[r²SCAN] Sr3AuIn3Ge2(10-10) slab [P-62m], slab thickness = 13.0 Å: work function = 2.80 eV
[r²SCAN] Mg2Pd(101) slab [I4/mcm], slab thickness = 4.2 Å (remark: doubtful): work function = 3.64 eV
[PBEsol] La2Au [Pnma], (001) surface, 9.4 Å film: work function = 2.62 eV
[r²SCAN] Ti5Cr [Cmmm], (100) surface, 6.7 Å film: work function = 4.51 eV